rev-vdW-DF2 predicts that the reaction Hf(HN(CH3)2)(N(CH3)2)N* → Hf(N(CH3)2)N* + HN(CH3)2* on Hf/N-terminated HfN(100) has a breaking Hf-N bond distance at the TS of 2.61 Å, a magnitude of the imaginary frequency at the transition state in the rigid-slab approximation of 126 cm⁻¹, a transition-state net Bader charge of the adsorbate of -0.65 e and a ZPE correction to the forward barrier of -0.01 eV.